* RuIr6Ga in No. 123: DFT-r2SCAN ruthenium 4d occupation number per atom 7.1, centroid of the occupied Ru 4d PDOS (EF = 0) -3.69 eV, iridium 5d occupation number per atom 7.9, centroid of the occupied Ir 5d PDOS (EF = 0) -3.64 eV, gallium 4s occupation number per atom 1.2, centroid of the occupied Ga 4s PDOS (EF = 0) -7.97 eV